compound & system & theory & remark & transition level above valence band of 4H-SiC (+1/-1) [eV] \\
\hline
interstitial H near the interface of SiO2 on the polar faces of 4H-SiC (model 3) & 2.3 Å into the 4H-SiC from interface 2, the C face, (000-1), of 4H-SiC against SiO2, bonded to 1 C at charge +1, bonded to 3 Si at charge -1 & DFT (r2SCAN) & one site in one model; its depth differs with its charge; the same calculation in HSE06 missed its lab check & 1.73 \\